* NiSi(010) (clean surface, Pnma indexing, b = shortest axis), C atom (bonded to 3 H and O; one of 4 alike) of intact adsorbed Ti(OMe)4, adsorption density 0.89 nm⁻²: r2SCAN+rVV10 (remark: the thin slab distorts; the surface is metastable, as it has a lower form; partly dissociated, with a bond stretched by over 18%) bond length C-H 1.09 Å, bond length C-O 1.43 Å, height above the adsorbate-free surface's top heavy atom 2.7 Å
* HBr/GaN(10-10) (9.1 molecules nm⁻² adsorbed on the clean surface), reaction HBr(g) → HBr(surface, split or whole), surface unit cell of 0.99 nm²: RPBE//r2SCAN+rVV10 (remark: not checked against measurements; a rebuilt layer, which a real surface needn't reach) mean reaction energy (from zero up to this coverage) -1.65 eV, mean reaction energy (from 6.1 per nm² up to this coverage) -0.58 eV
* the reaction Al(N(CH3)2)2(EtCp)* → Al(N(CH3)2)(EtCp)* + N(CH3)2* on Al-terminated RuAl(100): harmonic transition-state theory on RPBE//rev-vdW-DF2 (remark: an adsorbate's ring lies on the surface, and has nearly left its metal) log10 of the forward rate constant in s⁻¹ (200 °C) 6.6, log10 of the forward rate constant in s⁻¹ (300 °C) 7.8, log10 of the forward rate constant in s⁻¹ (400 °C) 8.7
* P diffusion along the (21-31) twin boundary in hcp Ru: r2SCAN (remark: this method missed its lab check) activation energy including any defect formation (along [-12-1-3]) 1.45 eV, activation energy including any defect formation (in the plane, perpendicular to [-12-1-3]) 2.19 eV
* molecule of O2 occupying an interstice in an amorphous oxide of In and Zn in the atomic ratio 1:1, at a site beside a void where it rests at charge 0 as a triplet O2 molecule, with O bonded to Zn at 2.30 Å, In at 2.46 Å, and O bonded to Zn at 2.47 Å, Fermi level at the conduction band minimum, against O2 gas: r2SCAN (remark: a learned potential made the glass; not checked against measurements, and a related check on crystals missed; without dispersion; one site in one model) formation energy (charge -1) 0.94 eV
* elementary step WOF4* → WF4* + O* on the Si termination of tetragonal WSi2(112) at 5.6 nm⁻² I precoverage, 1.24 nm² surface supercell: harmonic transition-state theory on rev-vdW-DF2 (remark: this method missed its lab check on clean surfaces' barriers; the surface itself rearranges; the layer has a lower arrangement that the search missed; the layer rearranges into a higher form than its reference, and a lower one may exist; may include a further rebuilding of the surface; DFT didn't follow the whole path; may be too fast, as any rise to the separated fragments isn't counted) log10 of the forward rate constant in s⁻¹ (200 °C) -14.3, log10 of the forward rate constant in s⁻¹ (300 °C) -9.8, log10 of the forward rate constant in s⁻¹ (400 °C) -6.5
* bare (111) facet of bixbyite-structured Sc2O3, reaction Sc(hfac)* + Hhfac(g) → Sc(hfac)2* + H* (on O) at a top Sc atom (originally bonded to 5 O), surface unit cell of 1.67 nm²: rev-vdW-DF2//r2SCAN+rVV10 (remark: not checked against measurements; a state may be metastable) reaction energy of the ligand's uptake -1.76 eV
* O vacancy with 2 added F atoms near the amorphous ZrO2/amorphous Al2O3 interface, 0.1 Å from interface 1 on the amorphous Al2O3 side: r2SCAN (remark: one site in one model; the defect moves or rebonds away from this site; a lower structure may be missing; its depth differs with its charge; not checked against measurements) passivation reaction energy (negative if exothermic) exchanging atoms with F2 molecules (Fermi level at mid-gap of amorphous ZrO2) -6.74 eV, passivation reaction energy (negative if exothermic) from 2 HF, releasing H2 (Fermi level at mid-gap of amorphous ZrO2) -1.11 eV